PtPdF8 (space group C2) / hybrid DFT (HSE06) / calculated minimum direct band gap: 2.54 eV
DyB2O4I (space group P-1) / r²SCAN+rVV10 / E_f: -2.7 eV atom⁻¹